Within DFT-PBEsol, Ge4RuCo4Ni (P4/mmm) (remark: doubtful) is found to have a net magnetic moment μ of 0.2 μB per atom. Within HSEsol, HfAg (P4/nmm) is found to have a calculated VBM–CBM gap of 0.0 eV.